Calculations on the indium gallium aluminum oxide InGaAl2O6 in Cm with LDA yield a hole mass (harmonic mean over directions) of 1.029 m_e.
Calculations on ordered SnS1.5Se0.5 in P3m1 with rev-vdW-DF2 yield a lattice constant a of 3.729 Å, a lattice constant c of 11.91 Å, a density of 4.776 g/cm³ and a mean distance to the nearest neighbour of 2.625 Å.